Computed values

MS2 gives LiCuIn2F8 (No. 12) (remark: doubtful: it includes the strain energy of another functional's geometry) an E_mix (ref. CuInF4 and LiInF4, both C2/m) of 12.52 meV atom⁻¹.